Relaxed structures from a DFT study of the etch step HF(g) → F (on 1 Ru) + H (on 3 Ru) (HF breaking its H-F bond) on bare Ru(10-10)

They can include metastable forms and reference structures, such as a clean host or a free molecule. Learned potentials proposed many of the starting structures, and made any amorphous part.

A slab (Ru64, net moment 3.9 μB), relaxed in r2SCAN+rVV10 with the first 32 atoms held:
64
Lattice="10.788 0 0 -5.394 8.5036 0 0 0 22.5" pbc="T T F"
Ru 0 1.063 6
Ru 2.697 1.063 6
Ru 5.394 1.063 6
Ru 8.091 1.063 6
Ru -2.697 5.315 6
Ru 0 5.315 6
Ru 2.697 5.315 6
Ru 5.394 5.315 6
Ru -1.349 3.189 6.779
Ru 1.349 3.189 6.779
Ru 4.046 3.189 6.779
Ru 6.743 3.189 6.779
Ru -4.045 7.441 6.779
Ru -1.348 7.441 6.779
Ru 1.349 7.441 6.779
Ru 4.046 7.441 6.779
Ru 1.349 1.063 8.336
Ru 4.045 1.063 8.336
Ru 6.743 1.063 8.336
Ru 9.44 1.063 8.336
Ru -1.349 5.315 8.336
Ru 1.349 5.315 8.336
Ru 4.046 5.315 8.336
Ru 6.743 5.315 8.336
Ru 0 3.189 9.114
Ru 2.697 3.189 9.114
Ru 5.394 3.189 9.114
Ru 8.091 3.189 9.114
Ru -2.697 7.441 9.114
Ru 0 7.441 9.114
Ru 2.697 7.441 9.114
Ru 5.394 7.441 9.114
Ru 0 1.063 10.699
Ru 2.697 1.064 10.7
Ru 5.394 1.063 10.699
Ru 8.091 1.063 10.7
Ru -2.697 5.315 10.7
Ru 0 5.314 10.699
Ru 2.697 5.315 10.7
Ru 5.394 5.314 10.698
Ru -1.346 3.189 11.472
Ru 1.346 3.189 11.472
Ru 4.048 3.189 11.472
Ru 6.74 3.189 11.472
Ru -4.048 7.441 11.472
Ru -1.346 7.441 11.471
Ru 1.346 7.441 11.472
Ru 4.048 7.441 11.472
Ru 1.349 1.063 13.011
Ru 4.045 1.063 13.011
Ru 6.743 1.063 13.012
Ru 9.44 1.063 13.011
Ru -1.348 5.315 13.011
Ru 1.349 5.315 13.012
Ru 4.046 5.315 13.01
Ru 6.742 5.315 13.011
Ru 0 3.188 13.69
Ru 2.697 3.189 13.69
Ru 5.395 3.187 13.69
Ru 8.091 3.19 13.69
Ru -2.698 7.441 13.69
Ru 0.001 7.44 13.69
Ru 2.697 7.442 13.691
Ru 5.394 7.44 13.691

A slab (FHRu64, net moment 3.8 μB), relaxed in r2SCAN+rVV10 with the first 32 atoms held:
66
Lattice="10.788 0 0 -5.394 8.5036 0 0 0 22.5" pbc="T T F"
Ru 0 1.063 6
Ru 2.697 1.063 6
Ru 5.394 1.063 6
Ru 8.091 1.063 6
Ru -2.697 5.315 6
Ru 0 5.315 6
Ru 2.697 5.315 6
Ru 5.394 5.315 6
Ru -1.349 3.189 6.779
Ru 1.349 3.189 6.779
Ru 4.046 3.189 6.779
Ru 6.743 3.189 6.779
Ru -4.045 7.441 6.779
Ru -1.348 7.441 6.779
Ru 1.349 7.441 6.779
Ru 4.046 7.441 6.779
Ru 1.349 1.063 8.336
Ru 4.045 1.063 8.336
Ru 6.743 1.063 8.336
Ru 9.44 1.063 8.336
Ru -1.349 5.315 8.336
Ru 1.349 5.315 8.336
Ru 4.046 5.315 8.336
Ru 6.743 5.315 8.336
Ru 0 3.189 9.114
Ru 2.697 3.189 9.114
Ru 5.394 3.189 9.114
Ru 8.091 3.189 9.114
Ru -2.697 7.441 9.114
Ru 0 7.441 9.114
Ru 2.697 7.441 9.114
Ru 5.394 7.441 9.114
Ru 0 1.062 10.701
Ru 2.695 1.065 10.701
Ru 5.394 1.06 10.698
Ru 8.092 1.064 10.701
Ru -2.698 5.316 10.699
Ru 0 5.316 10.7
Ru 2.697 5.316 10.698
Ru 5.394 5.316 10.699
Ru -1.345 3.188 11.47
Ru 1.345 3.189 11.471
Ru 4.046 3.187 11.469
Ru 6.741 3.187 11.47
Ru -4.049 7.44 11.482
Ru -1.353 7.44 11.477
Ru 1.352 7.44 11.477
Ru 4.048 7.44 11.482
Ru 1.35 1.064 13.01
Ru 4.048 1.067 13.011
Ru 6.741 1.067 13.011
Ru 9.438 1.064 13.009
Ru -1.347 5.312 13.01
Ru 1.348 5.312 13.011
Ru 4.041 5.307 13.002
Ru 6.748 5.307 13.003
Ru 0 3.187 13.692
Ru 2.699 3.189 13.693
Ru 5.395 3.192 13.692
Ru 8.089 3.19 13.693
Ru -2.682 7.443 13.689
Ru 0.001 7.438 13.688
Ru 2.682 7.444 13.689
Ru 5.394 7.443 13.71
H 5.397 5.715 15.549
F 5.395 6.575 15.949

A slab (FHRu64, net moment 0.4 μB), relaxed in r2SCAN+rVV10 with the first 32 atoms held:
66
Lattice="10.788 0 0 -5.394 8.5036 0 0 0 22.5" pbc="T T F"
Ru 0 1.063 6
Ru 2.697 1.063 6
Ru 5.394 1.063 6
Ru 8.091 1.063 6
Ru -2.697 5.315 6
Ru 0 5.315 6
Ru 2.697 5.315 6
Ru 5.394 5.315 6
Ru -1.349 3.189 6.779
Ru 1.349 3.189 6.779
Ru 4.046 3.189 6.779
Ru 6.743 3.189 6.779
Ru -4.045 7.441 6.779
Ru -1.348 7.441 6.779
Ru 1.349 7.441 6.779
Ru 4.046 7.441 6.779
Ru 1.349 1.063 8.336
Ru 4.045 1.063 8.336
Ru 6.743 1.063 8.336
Ru 9.44 1.063 8.336
Ru -1.349 5.315 8.336
Ru 1.349 5.315 8.336
Ru 4.046 5.315 8.336
Ru 6.743 5.315 8.336
Ru 0 3.189 9.114
Ru 2.697 3.189 9.114
Ru 5.394 3.189 9.114
Ru 8.091 3.189 9.114
Ru -2.697 7.441 9.114
Ru 0 7.441 9.114
Ru 2.697 7.441 9.114
Ru 5.394 7.441 9.114
Ru 0 1.062 10.7
Ru 2.695 1.065 10.7
Ru 5.394 1.061 10.698
Ru 8.092 1.065 10.7
Ru -2.697 5.315 10.697
Ru 0 5.316 10.7
Ru 2.698 5.316 10.697
Ru 5.394 5.315 10.699
Ru -1.347 3.188 11.467
Ru 1.347 3.188 11.468
Ru 4.044 3.187 11.466
Ru 6.744 3.187 11.467
Ru -4.046 7.439 11.48
Ru -1.355 7.44 11.473
Ru 1.355 7.44 11.474
Ru 4.046 7.439 11.48
Ru 1.351 1.063 13.009
Ru 4.048 1.067 13.01
Ru 6.74 1.068 13.011
Ru 9.437 1.063 13.008
Ru -1.347 5.311 13.01
Ru 1.348 5.311 13.011
Ru 4.04 5.307 13.002
Ru 6.748 5.307 13.003
Ru 0 3.187 13.695
Ru 2.699 3.19 13.697
Ru 5.394 3.193 13.695
Ru 8.089 3.19 13.697
Ru -2.683 7.444 13.692
Ru 0.001 7.438 13.69
Ru 2.683 7.444 13.692
Ru 5.394 7.444 13.714
H 5.393 5.696 15.536
F 5.394 6.553 15.943

A slab (FHRu64, net moment 3.8 μB), relaxed in r2SCAN+rVV10 with the first 32 atoms held:
66
Lattice="10.788 0 0 -5.394 8.5036 0 0 0 22.5" pbc="T T F"
Ru 0 1.063 6
Ru 2.697 1.063 6
Ru 5.394 1.063 6
Ru 8.091 1.063 6
Ru -2.697 5.315 6
Ru 0 5.315 6
Ru 2.697 5.315 6
Ru 5.394 5.315 6
Ru -1.349 3.189 6.779
Ru 1.349 3.189 6.779
Ru 4.046 3.189 6.779
Ru 6.743 3.189 6.779
Ru -4.045 7.441 6.779
Ru -1.348 7.441 6.779
Ru 1.349 7.441 6.779
Ru 4.046 7.441 6.779
Ru 1.349 1.063 8.336
Ru 4.045 1.063 8.336
Ru 6.743 1.063 8.336
Ru 9.44 1.063 8.336
Ru -1.349 5.315 8.336
Ru 1.349 5.315 8.336
Ru 4.046 5.315 8.336
Ru 6.743 5.315 8.336
Ru 0 3.189 9.114
Ru 2.697 3.189 9.114
Ru 5.394 3.189 9.114
Ru 8.091 3.189 9.114
Ru -2.697 7.441 9.114
Ru 0 7.441 9.114
Ru 2.697 7.441 9.114
Ru 5.394 7.441 9.114
Ru 0 1.062 10.7
Ru 2.697 1.063 10.698
Ru 5.394 1.062 10.7
Ru 8.092 1.062 10.699
Ru -2.699 5.314 10.701
Ru 0 5.317 10.698
Ru 2.699 5.314 10.7
Ru 5.394 5.315 10.701
Ru -1.348 3.191 11.469
Ru 1.347 3.191 11.47
Ru 4.049 3.19 11.47
Ru 6.739 3.19 11.471
Ru -4.048 7.443 11.482
Ru -1.352 7.441 11.478
Ru 1.351 7.441 11.476
Ru 4.048 7.442 11.482
Ru 1.353 1.071 13.003
Ru 4.046 1.067 13.009
Ru 6.741 1.065 13.01
Ru 9.432 1.07 13.003
Ru -1.345 5.311 13.01
Ru 1.345 5.31 13.011
Ru 4.044 5.314 13.01
Ru 6.744 5.316 13.009
Ru 0.003 3.183 13.693
Ru 2.695 3.189 13.694
Ru 5.394 3.19 13.69
Ru 8.092 3.19 13.693
Ru -2.682 7.437 13.689
Ru 0.001 7.443 13.689
Ru 2.681 7.438 13.689
Ru 5.391 7.439 13.71
H 0.087 0.666 15.518
F 5.435 8.322 15.945

A slab (FHRu64, net moment 0.4 μB), relaxed in r2SCAN+rVV10 with the first 32 atoms held:
66
Lattice="10.788 0 0 -5.394 8.5036 0 0 0 22.5" pbc="T T F"
Ru 0 1.063 6
Ru 2.697 1.063 6
Ru 5.394 1.063 6
Ru 8.091 1.063 6
Ru -2.697 5.315 6
Ru 0 5.315 6
Ru 2.697 5.315 6
Ru 5.394 5.315 6
Ru -1.349 3.189 6.779
Ru 1.349 3.189 6.779
Ru 4.046 3.189 6.779
Ru 6.743 3.189 6.779
Ru -4.045 7.441 6.779
Ru -1.348 7.441 6.779
Ru 1.349 7.441 6.779
Ru 4.046 7.441 6.779
Ru 1.349 1.063 8.336
Ru 4.045 1.063 8.336
Ru 6.743 1.063 8.336
Ru 9.44 1.063 8.336
Ru -1.349 5.315 8.336
Ru 1.349 5.315 8.336
Ru 4.046 5.315 8.336
Ru 6.743 5.315 8.336
Ru 0 3.189 9.114
Ru 2.697 3.189 9.114
Ru 5.394 3.189 9.114
Ru 8.091 3.189 9.114
Ru -2.697 7.441 9.114
Ru 0 7.441 9.114
Ru 2.697 7.441 9.114
Ru 5.394 7.441 9.114
Ru 0 1.061 10.699
Ru 2.697 1.063 10.697
Ru 5.394 1.061 10.7
Ru 8.091 1.063 10.698
Ru -2.699 5.314 10.699
Ru 0 5.317 10.698
Ru 2.699 5.314 10.699
Ru 5.394 5.315 10.7
Ru -1.35 3.192 11.466
Ru 1.35 3.192 11.467
Ru 4.047 3.19 11.467
Ru 6.741 3.19 11.468
Ru -4.046 7.442 11.479
Ru -1.355 7.442 11.473
Ru 1.355 7.441 11.474
Ru 4.045 7.443 11.48
Ru 1.354 1.071 13.003
Ru 4.046 1.067 13.01
Ru 6.741 1.067 13.01
Ru 9.433 1.071 13.002
Ru -1.345 5.311 13.01
Ru 1.346 5.311 13.011
Ru 4.043 5.315 13.008
Ru 6.745 5.316 13.008
Ru 0 3.183 13.694
Ru 2.695 3.189 13.697
Ru 5.395 3.189 13.695
Ru 8.092 3.19 13.697
Ru -2.683 7.438 13.692
Ru 0.001 7.441 13.69
Ru 2.683 7.438 13.693
Ru 5.394 7.436 13.714
H 0.022 0.683 15.528
F 5.404 8.332 15.941
